polar orthorhombic hafnium oxide [Pca2_1, #29], C_O center, 4-coordinate O site, mean O–Hf bond length 2.18 Å, spin-only moments 1 μB (charge -1) and 0 μB (charge -2) by HISS (remark: this method missed its lab check) → transition level ε(2−/−) measured from the VBM 3.81 eV, transition level ε(2−/−) measured down from the CBM 3.16 eV
breaking of the silicon–silicon bond in SiF3-SiH3 (a molecular model of silicon) by the F⁻ anion with the NH4⁺ cation in water, associative reaction path, 1 M etchant as a preformed complex, 3 added explicit waters by ωB97M-V/SMD//B3LYP-D4 (remark: this method missed its lab check; the change with temperature is unreliable) → Gibbs free energy of activation ΔG‡ at 80 °C for the greatest climb from the reactants or any previously reached minimum 83.5 kJ mol⁻¹, log10 of the Eyring rate constant per bond (s⁻¹) at 80 °C and 1 M preassociated etchant 0.5
α-cristobalite SiO2(101) with 4.9 single silanols per nm², band of the Si-O stretch of O bonded to Hf and Si (mixed with the antisymmetric Hf-O stretch of O bonded to Hf and Si; the lower in wavenumber of 2 such; one mode per cell) at the reacting site after the step Hf-O-H* + SiCl4 → Hf-O-SiCl3* + HCl (earlier: HfCl4 binds at O-H and loses Cl as HCl, then H2O replaces the grafted group's Cl with OH, releasing HCl (three times)), 1.6 nm² cell by PBEsol (remark: not checked against measurements; another conformer than in r2SCAN+rVV10; a dipole slope is far from the other methods'; the product may have lower forms; rough, from few k-points) → per-cell infrared absorption intensity summed over x and y in the surface plane 25 km/mol
3C-silicon carbide [F-43m, #216], C_Si–Al_Si center, 3C polytype, charge 0, spin 1/2, about Cs symmetry, nucleus: Si with 4 C at 1.86 to 1.94 Å, 1.94 Å from the atom with the most spin, mean of 2 alike by HSE06 (remark: the isotropic part lacks core polarization) → smallest-magnitude principal value of the ²⁹Si hyperfine tensor 21.9 MHz, ²⁹Si principal hyperfine coupling constant (intermediate in magnitude) 25.1 MHz, largest-magnitude principal value of the ²⁹Si hyperfine tensor 26.8 MHz
amorphous In-Ga-Zn-O (In:Ga:Zn = 2:3:1), In atom (bonded to 4 O and 1 H; to 4 O without the defect; 2.40 Å from the defect) at an O vacancy holding one H (charge +1; as H on metal; the missing O was bonded to 3 In; nearest metals In at 2.0 Å, In at 2.1 Å, In at 2.4 Å, Ga at 3.1 Å and Zn at 3.3 Å) by r2SCAN (remark: such values missed their lab check, which had only other elements; a learned potential made the glass) → nuclear quadrupole interaction constant C_Q(¹¹⁵In) 412 MHz, electric field gradient asymmetry parameter 0.36
OH-terminated amorphous InGaZnO4 (6.9 OH nm⁻²), band of the O-H stretch of hydrogen-bonded OH bonded to Si (one mode per cell) at the reacting site after the step O-SiH2(NEt2)* + H2O → O-SiH2(OH)* + HNEt2 (earlier: SiH2(NEt2)2 binds at O-H and loses NEt2 as HNEt2), cell area 1.2 nm² by r2SCAN+rVV10 (remark: such values missed their lab check in r2SCAN+rVV10; one small patch, and a learned potential made the glass; the product may have lower forms) → harmonic vibrational wavenumber ν̃ 3065 cm⁻¹, harmonic freq. (deuterated, H → D) 2240 cm⁻¹
ordered ZnSe0.25S0.75 [P-43m, #215], Cu_Zn center, ordered phase of the alloy by DD-RSH-CAM (remark: this method missed its lab check on levels) → ZPL energy for hole capture by the -1 charge state 2.11 eV, Franck–Condon relaxation energy on hole trapping by the -1 charge state 0.27 eV, mean phonon energy of the q → q + 1 hole-capture transition with q = -1 30 meV, lower bound on the electron–phonon coupling strength (Huang–Rhys S) for hole capture at defect charge -1 8.8, classical barrier for nonradiative hole capture in charge state -1 3.21 eV, luminescence peak if a centre of charge -1 captures a hole radiatively 1.84 eV
Al3Pd2 [P-3m1, #164], self-supporting film (orientation (11-20), thickness 1.48 nm), 7-layer slab at 300 K, current in the [1-100] direction by PBEsol on rescaled r2SCAN geometries (remark: not checked against measurements) → ballistic conductance normalised to width 10.5 G₀/nm, G_ballistic/A 0.551 ×10¹⁵ S/m², ballistic conductance per area normalized to the bulk value 0.967, σ/σ_bulk in the constant relaxation time approximation with τ = τ_bulk 0.629